Computed values

Q: What does HISS give for a Si dangling bond back-bonded to two O atoms and one Si atom near the SiO2/Si0.75Ge0.25(110) interface (Si0.75Ge0.25 strained to Si) (d_int = 1.4 Å (in a-SiO2, from interface #1)) (remark: one site in one model; one charge is only metastable; the same calculation in HSE06 missed its lab check)?
A: The 0/-1 trap level above the Si0.75Ge0.25 valence band edge is 1.60 eV.